Simulation summary

When the etch step (*O)2SiF2 + CF4(g) → (*O)SiF3 + *OCF3 (CF4 breaking the Si-O back bond) on a-SiO$_{2}$ with 4.1 F atoms/nm² (at the Si that starts bonded to F at 1.56, F at 1.58, O at 1.60 and O at 1.61 Å, whose 1.61 Å bond breaks, 1.45 nm² cell) is calculated with r²SCAN+rVV10 (remark: not checked against measurements; one patch of a glass that a learned potential made; one site of one small amorphous model; the surface is metastable, as it has a lower form), the adsorption energy before reaction (negative if bound) is -0.33 eV and the reaction energy (from the separated reactants to the product) is 0.11 eV.
We ran ωB97M-V//r²SCAN+rVV10 with a CCSD(T) cluster correction on the reaction GeH2(g) + Cl* → GeH2Cl* (insertion in a surface bond) at a surface Ge atom next to Si on chlorine-passivated silicon (001) surface with 2×1 periodicity (2.36 nm² cell) (remark: not checked against measurements) and found that its adsorption energy before reaction (negative if bound) is -0.45 eV and its reaction energy (from the separated reactants to the product) is -2.17 eV.
We ran HSE06-D3(BJ)//r²SCAN+rVV10 on the ligand transfer F* + TiCl4 → Cl* + TiFCl3, which hands Cl to a top Zn atom (originally bonded to 4 F and 1 O) on fluorine-passivated wurtzite ZnO(10-10) with 11.9 fluorine atoms per nm² (1.34 nm² cell) (remark: not checked against measurements; a ligand has nearly transferred in the adsorbed state; the surface is metastable, as it has a lower form) and found that its adsorption energy before reaction (negative if bound) is -1.49 eV.
When the reaction SiMe3(NMe2) → SiMe3* + NMe2* (dissociative adsorption) on clean (100) surface of TiN (1.16 nm² cell) is calculated with RPBE//r²SCAN+rVV10 (remark: not checked against measurements; its electronic state is in doubt), the adsorption energy before reaction (negative if bound) is 0.68 eV.
We ran RPBE//r²SCAN+rVV10 on the reaction Hf(NEtMe)4 → Hf(NEtMe)3* + NEtMe* (dissociative adsorption) on bare Ge(100) with asymmetric dimers in a p(2×2) arrangement (1.28 nm² cell) (remark: not checked against measurements) and found that its adsorption energy before reaction (negative if bound) is 0.43 eV, its reaction energy (from the separated reactants to the product) is 0.45 eV and its reaction energy (from the separated reactants to the product, at the best site found) is 0.67 eV.
When the etch step (*Si)GeHCl2 + HF(g) → *SiH + GeHCl2F(g) (HF breaking the last Ge-Si back bond) on Si(111), with one H on each top Si atom (1.15 nm² cell) is calculated with HSE06-D3(BJ)//r²SCAN+rVV10 (remark: not checked against measurements), the adsorption energy before reaction (negative if bound) is -0.25 eV, the reaction energy (from the separated reactants to the separated products) is 0.36 eV, the reaction energy (from the separated reactants to the adsorbed products, before desorption) is 0.03 eV and the desorption energy of the gaseous product is 0.33 eV.
We ran ωB97M-V//r²SCAN+rVV10 on the reaction OH* + EtSH → SEt* + H2O (surface group's replacement) on hydroxylated monoclinic HfO$_{2}$(-111) with 2.3×10¹⁴ cm⁻² terminal and 2.3×10¹⁴ cm⁻² bridging OH groups (1.31 nm² cell) (remark: not checked against measurements) and found that its adsorption energy before reaction (negative if bound) is -1.10 eV, its reaction energy (from the separated reactants to the separated products) is 0.06 eV, its reaction energy (from the separated reactants to the separated products, at the best site found) is -0.18 eV, its reaction energy (from the separated reactants to the adsorbed products, before desorption) is -1.02 eV and its desorption energy of the gaseous product is 1.07 eV.
We ran HSE06-D3(BJ)//r²SCAN+rVV10 on the reaction O-H* + SiMe3(NMe2) → O-SiMe3* + HNMe2 (first ligand exchange) on hexagonal La$_{2}$O$_{3}$(0001) hydroxylated to 10.0 OH/nm² (1.20 nm² cell) (remark: not checked against measurements) and found that its adsorption energy before reaction (negative if bound) is -0.97 eV, its reaction energy (from the separated reactants to the separated products) is -1.31 eV, its reaction energy (from the separated reactants to the adsorbed products, before desorption) is -2.04 eV and its desorption energy of the gaseous product is 0.73 eV.
When the reaction N-AlMeCl* + NH3 → N-AlCl(NH2)* + CH4 (co-reactant's ligand exchange; following N-H* + AlMe2Cl → N-AlMeCl* + CH4; the grafted Al is bonded to one N and one NH2 of the surface) on AlN(10-10) surface terminated by one NH$_{2}$ per top-layer Al and one H per top-layer N (0.93 nm² cell) is calculated with r²SCAN+rVV10 (remark: not checked against measurements), the adsorption energy before reaction (negative if bound) is -0.45 eV, the reaction energy (from the separated reactants to the separated products) is -1.08 eV, the reaction energy (from the separated reactants to the separated products, at the best site found) is -1.14 eV, the reaction energy (from the separated reactants to the adsorbed products, before desorption) is -1.31 eV and the desorption energy of the gaseous product is 0.23 eV.
When the etch step CHF3(g) → CHF2 (on 1 Rh) + F (on 1 Rh) (CHF3 breaking its C-F bond) on bare Rh(111) (0.99 nm² cell) is calculated with rev-vdW-DF2//r²SCAN+rVV10 (remark: not checked against measurements; its electronic state is in doubt; r2SCAN+rVV10's magnetism here may be an artefact), the adsorption energy before reaction (negative if bound) is -0.16 eV and the reaction energy (from the separated reactants to the product) is -0.11 eV.
When the reaction SiH4(g) + H* → SiH3* + H2(g) (exchange with a surface group; the molecule's Si atom gives one of its own H atoms to the leaving group, and takes the surface's) at a surface Si atom at a step's edge on H-terminated 4H-SiC(000-1) with bilayer steps (2.62 nm² cell) is calculated with r²SCAN+rVV10 (remark: not checked against measurements), the adsorption energy before reaction (negative if bound) is -0.20 eV, the reaction energy (from the separated reactants to the separated products) is 0.21 eV, the reaction energy (from the separated reactants to the adsorbed products, before desorption) is 0.20 eV and the desorption energy of the gaseous product is 0.02 eV.
We ran RPBE//r²SCAN+rVV10 on the reaction H2(g) → H* + H* (dissociative adsorption) at the two atoms of one dimer (bare As and bare As) on clean GaAs(001)(2×4)-β2 (the dimer is a top one, 2.55 nm² cell) (remark: not checked against measurements) and found that its adsorption energy before reaction (negative if bound) is 0.06 eV and its reaction energy (from the separated reactants to the product) is 1.12 eV.
We ran HSE06-D3(BJ)//r²SCAN+rVV10 on the reaction N-H* + Si2Cl6 → N-Si(SiCl3)Cl2* + HCl (first ligand exchange; SiCl3 = trichlorosilyl) on β-Si$_{3}$N$_{4}$(0001) surface with 6.0 NH$_{2}$/nm² and 6.0 NH/nm² (1.50 nm² cell) (remark: not checked against measurements) and found that its adsorption energy before reaction (negative if bound) is -1.04 eV.
We ran HSE06-D3(BJ)//r²SCAN+rVV10 on the reaction Si2H6(g) → SiH3* + SiH3* (dissociative adsorption) at the two atoms of one dimer (bare Si and bare Si) on hydrogen-covered Si(001)-(2×1) surface, apart from the reaction site, with one arsenic atom directly underneath that site (2.36 nm² cell) (remark: not checked against measurements) and found that its adsorption energy before reaction (negative if bound) is -0.64 eV and its reaction energy (from the separated reactants to the product) is -1.86 eV.
We ran RPBE//r²SCAN+rVV10 on the reaction O-H* + ZrCp(NMe2)3 → O-Zr(C5H5)(NMe2)2* + HNMe2 (first ligand exchange) on amorphous Ta$_{2}$O$_{5}$ with 4.7×10¹⁴ OH/cm² (1.27 nm² cell) (remark: not checked against measurements; one patch of a glass that a learned potential made) and found that its adsorption energy before reaction (negative if bound) is 0.24 eV, its reaction energy (from the separated reactants to the separated products) is -1.15 eV, its reaction energy (from the separated reactants to the separated products, at the best site found) is -1.02 eV, its reaction energy (from the separated reactants to the adsorbed products, before desorption) is -0.78 eV and its desorption energy of the gaseous product is -0.38 eV.
We ran ωB97M-V//r²SCAN+rVV10 on the reaction H2(g) + CH3* → H* + CH4(g) (exchange with a surface group; the molecule's H atom bonds to the surface group's C atom, and the rest of the molecule stays on the surface) at a surface Ga atom on otherwise H-covered GaN(0001) (H on three top atoms in four, a neighbouring Ga bears H, 1.05 nm² cell) (remark: not checked against measurements) and found that its adsorption energy before reaction (negative if bound) is -0.26 eV, its reaction energy (from the separated reactants to the separated products) is -0.14 eV, its reaction energy (from the separated reactants to the adsorbed products, before desorption) is -0.52 eV and its desorption energy of the gaseous product is 0.39 eV.